Crystal & Space group & Case & Theory & Remark & Isotropic component of the aluminum-27 hyperfine interaction [MHz] & ²⁷Al dipolar hyperfine coupling b (A∥ = a_iso + 2b) [MHz] \\
\hline
wurtzite AlN & P63mc & Cr on Al's site, charge +1, spin 1, about C3v symmetry, nucleus: Al with 4 N at 1.88 to 1.93 Å, 3.13 Å from the atom with the most spin, mean of 6 alike & hybrid DFT (HSE06) & the isotropic part lacks core polarization & 7.31 & 0.95 \\
sapphire (aluminum(III) oxide) & - & Mo on the Al site, charge 0, spin 3/2, about C3 symmetry, nucleus: Al with 6 O at 1.85 to 2.00 Å, 3.53 Å from the atom with the most spin, mean of 3 alike & r²SCAN on HSE06 geometries & the isotropic part lacks core polarization & 5.76 & 0.72 \\